Simulation summary

compound & space group & system & method & average DOS within approximately ±0.4 eV of the Fermi level [states/eV per atom] \\
\hline
hexagonal ZnCaSi & P6$_3$/mmc, hexagonal & Zn-site Li, 1/8 substitution & LDA & 0.263 \\